| Crystal | System | Functional | Remark | E_removal (easiest site found, any ligands from the surface) [eV] |
|---|---|---|---|---|
| initially bare 4H-SiC(11-20), after adsorbing 0.9 O per nm² | removal of one surface atom as SiO(g), 1.07 nm² cell | RPBE//r²SCAN+rVV10 | not checked against measurements; a rebuilt layer, which a real surface needn't reach; an upper bound; this coverage is unstable against its neighbours, or a lower structure was missed | 3.87 |
| tetragonal SrTiO₃(001) with SrO termination, initially bare, after exchange of 5.0 O/nm², each for 2 Cl | removal of one surface atom as SrCl2(g), 1.21 nm² surface cell | RPBE//r²SCAN+rVV10 | not checked against measurements; a rebuilt layer, which a real surface needn't reach; an upper bound | 1.95 |
| initially bare Ge(100), with buckled dimers (p(2×2)), after adsorbing 0.8 S per nm² | removal of one surface atom as GeS(g), 1.28 nm² cell | RPBE//r²SCAN+rVV10 | not checked against measurements; an upper bound | 1.86 |
| Si(111) terminated with 1 ML H (one per top Si atom) and loaded with 1.7 HCl/nm² | removal of one surface atom as SiCl2(g), 1.15 nm² surface cell | rev-vdW-DF2//r²SCAN+rVV10 | not checked against measurements; a rebuilt layer, which a real surface needn't reach; an upper bound | 1.68 |
| previously adsorbate-free (110) face of GaAs loaded with 2.2 HCl per square nanometer | removal of one surface atom as AsCl3(g), 1.35 nm² surface cell | RPBE//r²SCAN+rVV10 | not checked against measurements; an upper bound | 3.93 |
| rearranged bare C54-TiSi₂(001) carrying 7.7 adsorbed S per nm² | removal of one surface atom as SiS(g), 1.57 nm² surface cell | r²SCAN+rVV10 | not checked against measurements; a rebuilt layer, which a real surface needn't reach; an upper bound | 3.30 |
| Si0.5Ge0.5(100)-(2×1), with one H on each dimer atom, after adsorbing 3.3 HCl per nm² | removal of one surface atom as GeCl4(g), 1.23 nm² cell | rev-vdW-DF2//r²SCAN+rVV10 | not checked against measurements; a rebuilt layer, which a real surface needn't reach; an upper bound; one random arrangement of the alloy | 3.85 |